r2SCAN meta-GGA run on Sc6RhGa5 (Cmmm, no. 65) finished: bulk modulus = 92 GPa